Crystal & Symmetry & Method & Mean separation ⟨d⟩ between gold and its 5 closest neighbors [Å] \\
\hline
AgAuHg2Te2I2 & Pmc21 & DFT-PBEsol & 2.869 \\